Sc4GeSe2S in P2/m | r2SCAN meta-GGA | minimum Sc–Ge interatomic distance 2.64 Å | minimum Sc–S interatomic distance 2.64 Å | minimum Sc–Se interatomic distance 2.77 Å
Rb2PmSmTe4 (rubidium promethium samarium telluride) in P2/m | r2SCAN+rVV10 | minimum Sm–Te interatomic distance 3.15 Å | minimum Pm–Te interatomic distance 3.17 Å | minimum Rb–Te interatomic distance 3.62 Å
Sr3MnNb2O9 (strontium manganese niobium oxide) in P-3m1 | r2SCAN+U | minimum Nb–O interatomic distance 1.91 Å | minimum Mn–O interatomic distance 2.11 Å | minimum Sr–O interatomic distance 2.83 Å
K2YIO6 in Fm-3m | r2SCAN meta-GGA | minimum I–O interatomic distance 1.88 Å | minimum Y–O interatomic distance 2.23 Å | minimum K–O interatomic distance 2.91 Å